First-principles data

Al2H3F3 (111) in #1 was studied in r2SCAN meta-GGA, where its surface formation energy equals 0.9 J m-2.

The (0001) surface of MoS2 in P63/mmc was studied in r²SCAN+rVV10, where its surface formation energy equals 0.2 J m-2.

Fe2CoRu (100) in #225 was studied in r2SCAN meta-GGA, where its surface formation energy equals 2.9 J m-2.

HfTiN (201) in #65 was studied in r2SCAN meta-GGA, where its surface formation energy equals 2.3 J m-2.

AgSbTe2 (210) in #227 was studied in r2SCAN meta-GGA, where its surface formation energy equals 0.3 J m-2.

Within r²SCAN+D4, GeF2 (101) in #19 is found to have a surface formation energy of 0.2 J m-2.

K6Mg3As4S12 (310) in #220 was studied in r2SCAN meta-GGA (remark: perhaps lowered by a distortion), where its surface formation energy equals 0.5 J m-2.

SrWON2 (010) in #33 was studied in r2SCAN meta-GGA, where its surface formation energy equals 1.5 J m-2.